First-principles data

Within LAK on r2SCAN geometries, a Ga atom (bonded to 5 O; 2.94 Å from the defect) at interstitial H (charge +1; as a hydroxyl; nearest metals Ga at 2.5 Å, In at 2.6 Å, In at 2.7 Å, In at 2.9 Å and Ga at 2.9 Å) in amorphous InGaZnO4 (remark: such values missed their lab check; a learned potential made the glass; includes a lasting rearrangement of the glass; the sign means little, as η is near 1) is found to have a quadrupole interaction constant C_Q of the ⁷¹Ga nucleus of -10.5 MHz.

SiCl4 adsorbed on an amorphous HfO2 surface carrying 6.7 F per nm² (coverage 0.84 per nm², reacted: split into SiCl3 (on O) and Cl (on Hf), 1 Si-Cl bond opened) was studied in rev-vdW-DF2//r2SCAN+rVV10 (remark: not checked against measurements; one small patch, and a learned potential made the glass; the surface is metastable, as it has a lower form; other products may be lower), where its adsorption energy of the reacted state relative to the gas-phase molecule (negative if exothermic) equals -0.99 eV.

Within HSE06 ΔSCF on r2SCAN+rVV10 geometries, an O atom (in C6H20HfN3O3Zr; bonded to H and Hf; accepting an H bond from O) of the adsorbed product of the step Hf-O-H* + Zr(NMe2)4 → Hf-O-Zr(NMe2)3* + HNMe2 (earlier: HfCl4 binds at O-H and loses Cl as HCl, then H2O replaces the grafted group's Cl with OH, releasing HCl (three times)) on α-cristobalite SiO2(101) with 4.9 single silanols per nm² (coverage 0.61 per nm²) (remark: its lab check passed, but had no case like this; the product may have lower forms) is found to have an O 1s binding energy (referenced to the vacuum level of the adsorbate-free surface, calibrated to one measured line) of 537.92 eV and an O 1s binding energy shift relative to the substrate peak of -0.03 eV.

Cu solute at the (11-21)[1-100] symmetrical tilt grain boundary in hcp Ru (1 solute atom per 0.84 nm²) was studied in r2SCAN (remark: this method missed its lab check), where its E_seg,min (from a bulk Ru substitutional site, negative if bound) equals -0.54 eV.

the insertion SiH2Cl2(g) + SiF2(g) → SiH2ClSiClF2(g) was studied in transition-state theory with Eckart tunneling on r2SCAN-D4//ωB97X-D3(BJ) (remark: the same calculation in ωB97M-V missed its lab check on rates; may be far slower at low pressure), where its decadic logarithm of the reaction rate constant in cm³ per molecule per second at 100 °C in the high-pressure limit equals -19.3, its decadic logarithm of the reaction rate constant in cm³ per molecule per second at 200 °C in the high-pressure limit equals -18.3, its decadic logarithm of the reaction rate constant in cm³ per molecule per second at 300 °C in the high-pressure limit equals -17.6 and its decadic logarithm of the reaction rate constant in cm³ per molecule per second at 400 °C in the high-pressure limit equals -17.1.

The H-Be pair (H_{i}–Be_{Ga}) in monoclinic Ga2O3 (charge 0, at a 4-fold site of Ga, Cs symmetry, local vibrational mode: the highest of 3, mainly a stretch of O-H) was studied in RPBE at r2SCAN's lattice, where its wave number within the harmonic approximation equals 3587 cm⁻¹.

Within harmonic transition-state theory on r2SCAN+rVV10//rev-vdW-DF2, the reaction Zn(C2H5)(dmap)* → Zn(dmap)* + C2H5* on Cu(111) (dmap: 1-dimethylamino-2-propoxide) (remark: the same calculation in rev-vdW-DF2 missed its lab check on barriers) is found to have a 200 °C forward rate constant, log10(k/s⁻¹) of 9.5, a 300 °C forward rate constant, log10(k/s⁻¹) of 9.9, a 400 °C forward rate constant, log10(k/s⁻¹) of 10.2, a log10 of the reverse rate constant in s⁻¹ at 300 °C, per site at unit coverages of 9.3 and a log10 of the reactive sticking coefficient at 300 °C of 0.0.

the elementary step MoF5* + B* ⟶ MoF4* + BF* on B-precovered Mo(110) at 23.2 B per nm² (lateral cell area: 1.12 nm²) was studied in optB88-vdW//rev-vdW-DF2 (remark: this method puts whole depositions too far uphill; a ligand has nearly left the adsorbed molecule; an adsorbed state may be short-lived), where its reaction energy E_rxn, non-interacting separate adsorbates equals -1.23 eV.